First-principles data

Calculations on La2SnO5 [#15] with HSE06 hybrid DFT yield a theoretical band-gap energy of 4.45 eV.

Calculations on shirokshinite (K0.5Na0.5MgSi2O5F) with PBEsol, of the electrons alone, at long wavelengths yield an index of refraction (n) of 1.578 and a double refraction of 0.031.

Calculations on the (11-21) face of ordered Mg0.2Zn0.8Se [#156] with r²SCAN+rVV10 yield a γ_surf of 0.58 J/m².

With r2SCAN meta-GGA, we obtain for Ba4Ag3Mn2O4Se4 [#72] an incompressibility of 70 GPa.